At the r2SCAN level, 2H-SiC (P63mc) shows a hydrogenic donor ionization energy E_D of 52.2 meV, an effective donor Bohr radius a_D of 13.7 Å and a static relative permittivity ε_r screening a point charge of 10.0.
At the r²SCAN+rVV10 level, MgCd3S4 (P-43m) shows a hydrogenic donor ionization energy E_D of 45.7 meV, an effective donor Bohr radius a_D of 19.5 Å and a static relative permittivity ε_r screening a point charge of 8.1.
According to r2SCAN, LaTiSbO6 (P312) has a hydrogenic donor ionization energy E_D of 66.65 meV, an effective donor Bohr radius a_D of 5.1 Å and a static relative permittivity ε_r screening a point charge of 21.5.
According to r²SCAN+rVV10, SrMgTe2 (I4/mcm) has a hydrogenic donor ionization energy E_D of 35.0 meV, an effective donor Bohr radius a_D of 14.2 Å and a static relative permittivity ε_r screening a point charge of 14.6.
According to r²SCAN+rVV10, NaLiBi2Se4 (R-3m) has a hydrogenic donor ionization energy E_D of 1.7 meV, an effective donor Bohr radius a_D of 84.4 Å and a static relative permittivity ε_r screening a point charge of 53.3.
According to r²SCAN+rVV10, Zn2GaGeSiAs5 (C2221) has a hydrogenic donor ionization energy E_D of 5.6 meV, an effective donor Bohr radius a_D of 95.5 Å and a static relative permittivity ε_r screening a point charge of 13.5.
At the r²SCAN+rVV10 level, CsRb3Cd4Cl12 (Pm) shows a hydrogenic donor ionization energy E_D of 208.79 meV, an effective donor Bohr radius a_D of 5.9 Å and a static relative permittivity ε_r screening a point charge of 6.5.
At the r2SCAN level, CdZnGaAsS2 (P3m1) shows a hydrogenic donor ionization energy E_D of 14.6 meV, an effective donor Bohr radius a_D of 45.9 Å and a static relative permittivity ε_r screening a point charge of 10.7.